{"compound": "C10H10N4S", "space_group": "P-1", "method": "r2SCAN+rVV10", "E_f [eV/atom]": 0.0}